C10H6Br4Cl2CuN2 [C2/c] by r²SCAN+rVV10 → hole mass along the b-axis 7.9 m_e, hole eff. mass (a direction) 8.4 m_e
C4H5FO2 [P21/c] by r²SCAN+rVV10 → electron density-of-states effective mass 3.2 m_e, 300 K effective density of conduction-band states NC 1.5e+20 per cm³, CB1–CB2 separation 0.00 eV, effective mass of a hole (m*h) 7.6 m_e, mdh* 13 m_e, effective DOS Nv (T = 300 K) 1.1e+21 per cm³
ErNaO6Si2 [C2/c] by r²SCAN → nearest-neighbour Si–O distance 1.59 angstrom, nearest-neighbour Er–O distance 2.13 angstrom, nearest-neighbour Na–O distance 2.37 angstrom
Hg2In2Sr [I4/mmm] by r²SCAN → imaginary part of the dielectric constant due to interband transitions at 3 eV 13, imaginary part of the dielectric constant due to interband transitions at 5 eV 3.1
OSc2Se2 [Ibam] by r²SCAN → second-order elastic constant C11 140 GPa, second-order elastic constant C12 77.9 GPa, second-order elastic constant C13 57.7 GPa, second-order elastic constant C22 208 GPa, second-order elastic constant C23 57.1 GPa, second-order elastic constant C33 158 GPa
AgTe2 [Pnnm] by HSE → calculated band-gap energy (incl. SOC) 0.00 eV
CeIn2Ir [Cmcm] by r²SCAN → nearest-neighbour Ce–Ir distance 2.82 angstrom, nearest-neighbour Ir–In distance 2.82 angstrom
InSn3Sr4 [Pmm2] by r²SCAN → real part of the dielectric constant at a wavelength of 633 nm 11, ε2 at 633 nm 14